Computed values

With LAK on r2SCAN geometries, we obtain for a Zn atom (bonded to 4 O; 3.17 Å from the defect) at an O vacancy (charge +2; the missing O was bonded to 1 Ga and 3 Zn; nearest metals Ga at 2.1 Å, Zn at 2.3 Å, Zn at 2.4 Å, Zn at 2.5 Å and Zn at 3.2 Å) in amorphous Ga-Zn mixed oxide with a molar Ga-to-Zn ratio of 1:2 (remark: such values missed their lab check; a learned potential made the glass) a QCC C_Q for Zn-67 of -17.0 MHz. With r²SCAN, we obtain for a Zn atom (bonded to 4 O; 3.81 Å from the defect) at an O vacancy holding two H (charge +2; as one H on metal and a hydroxyl; the missing O was bonded to 1 In, 1 Ga and 2 Zn; nearest metals Ga at 1.9 Å, Zn at 2.0 Å, In at 2.6 Å, Ga at 3.3 Å and Zn at 3.5 Å) in a-In–Ga–Zn–O with cation ratio In:Ga:Zn = 1:1:4 (remark: such values missed their lab check; a learned potential made the glass; the structure isn't a minimum in HSE06) a QCC C_Q for Zn-67 of -24.7 MHz and an asymmetry ηQ of the quadrupole coupling tensor of 0.61.